r²SCAN+rVV10 gives a neutral Mn antisite on the Ru site in MnRu2As in P4/mmm, No. 123 (32-atom supercell) a N(E) within ~0.4 eV of E_F of 0.557 states/eV per atom, a spin polarization near the Fermi level of 52.11 %, a cell spin magnetic moment of 34.33 μB and a maximum local spin moment of 3.714 μB.
PBEsol gives a Zn substitutional on Al (next to 4 Co and 4 Ti) in TiTaCo2Al4 in P4mm, No. 99 (6.25% Zn-doped) a N(E) within ~0.4 eV of E_F of 0.710 states/eV per atom.
r²SCAN+SOC predicts that a neutral missing Ta atom in Ta3W2Mo3 in R-3m, No. 166 (32-atom supercell) has a N(E) within ~0.4 eV of E_F of 0.642 states/eV per atom.
SOGGA gives Ru substituting for Co in Fe3Co4Al in P4/mmm (1 in 16) a N(E) within ~0.4 eV of E_F of 0.699 states/eV per atom, a spin polarization near the Fermi level of -42.07 % and a maximum local spin moment of 2.772 μB.
r²SCAN gives an Ag substitutional on Ru in BaLaRu2Ge2 in P4mm, No. 99 (1/8 substitution) a N(E) within ~0.4 eV of E_F of 0.652 states/eV per atom.
BEEF-vdW predicts that IrAl3 in Pnma, No. 62 has a N(E) within ~0.4 eV of E_F of 0.261 states/eV per atom.
optB88-vdW gives a Se substitutional on P (site 3 of 4) in Hf4Ni3P8 in P-4m2, No. 115 (12.5% Se-doped) a N(E) within ~0.4 eV of E_F of 0.392 states/eV per atom.
LDA predicts that a B substitutional on O (site 2 of 2) in Ba2Ir3O9 in I23, No. 197 (1/18 substitution) has a N(E) within ~0.4 eV of E_F of 0.553 states/eV per atom.
r²SCAN predicts that a neutral missing B atom in ScRh3B2 in P6/mmm, No. 191 (36-atom supercell) has a N(E) within ~0.4 eV of E_F of 0.391 states/eV per atom.
HSE06 gives a neutral O interstitial in La3YSb4 in Cmmm, No. 65 (32-atom supercell) a N(E) within ~0.4 eV of E_F of 0.085 states/eV per atom.
HSE06 gives an In substitutional on Au in L12 AuCu3 in Pm-3m, No. 221 (1/8 substitution) a N(E) within ~0.4 eV of E_F of 0.245 states/eV per atom.
vdW-DF2 predicts that D019 WIr3 has a N(E) within ~0.4 eV of E_F of 0.711 states/eV per atom.
r²SCAN+SOC predicts that Na substituting for Ag in Ba2AgO3 in Immm (1 in 5) has a N(E) within ~0.4 eV of E_F of 0.107 states/eV per atom.
SG4 gives a neutral Pd antisite on the In site (next to 5 In and 6 Pd) in PdIn in C2/m, No. 12 (30-atom supercell) a N(E) within ~0.4 eV of E_F of 0.410 states/eV per atom.
PBEsol predicts that a neutral Sc vacancy (3-fold site) in Sc4SeS2 in R-3m (28-atom cell) has a N(E) within ~0.4 eV of E_F of 0.649 states/eV per atom.
PBEsol predicts that a Bi substitutional on Sb in Hf10VSnSb4 in C2, No. 5 (1/8 substitution) has a N(E) within ~0.4 eV of E_F of 0.805 states/eV per atom.